Simulation summary

- SnReS3Se (C2/m): r2SCAN+D3(BJ) mean distance from the Re site to its 6 nearest neighbours 2.434 Å
- TaRe3S4Te4 (Pm): r2SCAN+D3(BJ) mean distance from the Re site to its 6 nearest neighbours 2.567 Å